Computed values

| crystal | space group | case | method | remark | calculated E_gap [eV] |
|---|---|---|---|---|---|
| tetragonal La2InO2 | No. 139 | +1.6% biaxial strain in the (001) plane | HSEsol | - | 0.00 |
| hexagonal Sr2AuZn2Sb3 | No. 194 | at 0.5 GPa | B3LYP | doubtful | 0.18 |
| tetragonal La2CdZnSb2O2 | No. 115 | - | sX-LDA | - | 0.94 |
| 4H-Ge | - | - | LDA (VWN) | - | 0.00 |
| monoclinic Hf2TiSiO8 | No. 10 | at 6 GPa | HSE06 | - | 3.81 |
| cubic SrCu3Ge4O12 | No. 204 | on the lattice of SrCu3Sn4O12 | HSE06 | - | 1.92 |
| Cs2TiF2Br4 | C2/m | - | LDA | - | 1.35 |
| tetragonal BaLa2MgS5 | No. 140 | +2% uniaxial strain along [110], other dimensions held | HSE06 | - | 2.36 |
| tetragonal Hf2Ni2GaBi | No. 115 | on the lattice of Hf2Pt2GaBi | GW (G0W0@HSE06) | - | 0.54 |
| tetragonal CaCuBi | No. 129 | - | HSE03 | - | 0.00 |
| SrCu2GeSb2 | P-3m1 | +1% biaxial strain in the (0001) plane | PBEsol | - | 0.00 |
| orthorhombic LiCuZnHfS4 | No. 16 | -2% uniaxial strain along [010] | r2SCAN | - | 1.56 |